- VSn₃O₈ (space group Immm): r2SCAN average distance between V and its 6 nearest neighbours 1.957 Å